First-principles data

1. HfNbRu₂ (space group No. 51): r²SCAN E_f -0.54 eV/atom
2. Y₃ScRh (space group No. 12): r²SCAN E_f -0.36 eV/atom
3. Pd₃Cu (space group No. 44): r²SCAN E_f -0.03 eV/atom
4. MgHf₂Au₆ (space group No. 12): r²SCAN E_f -0.57 eV/atom
5. SrLaAg₂ (space group No. 38): r²SCAN E_f -0.25 eV/atom
6. CaNp(PO₄)₂ (space group No. 5): r²SCAN+U E_f -3.08 eV/atom
7. YMg₁₂ (space group No. 139): r²SCAN E_f -0.03 eV/atom
8. Na3WH8 (space group I-42m): r²SCAN E_f -0.22 eV/atom
9. BaGeMoO₆ (space group No. 149): r²SCAN E_f -2.32 eV/atom
10. ZrMnSi₂ (space group No. 71): r²SCAN E_f -0.65 eV/atom
11. Ba₂PbUO₆ (space group No. 225): r²SCAN E_f -2.83 eV/atom
12. Ti₃Zn (space group No. 139): r²SCAN E_f -0.11 eV/atom
13. TiZn2Ge (space group P4/mmm): r²SCAN E_f -0.31 eV/atom
14. Ti₂Ta₄Nb₅ (space group No. 2): r²SCAN E_f 0.02 eV/atom
15. Y4N2Se2S (space group C2/m): r²SCAN E_f -2.17 eV/atom
16. Eu3Bi4S9 (space group Pnma): r²SCAN+rVV10 E_f -1.20 eV/atom